1. Sn3HfS8 in P2: HSE06 hybrid DFT energy of mixing ΔE_mix (reference states: SnS2 and HfS2, both in space group Pbcn) 3.187 meV per atom